DFT results

Cu5Pt5InPb (space group Pmm2), 2 + 2 superlattice by DFT (r2SCAN) -> mean Cu–neighbor distance (12 nearest neighbors) 2.718 Å
CuIrAl₁₀ (space group Pmmm, no. 47), m/n superlattice, m = 2, n = 2 by DFT (r2SCAN) -> mean Cu–neighbor distance (12 nearest neighbors) 2.658 Å
Zr₃CuAuIn (space group Pmma, no. 51), m/n superlattice, m = 2, n = 2 by DFT (r2SCAN) -> mean Cu–neighbor distance (12 nearest neighbors) 2.952 Å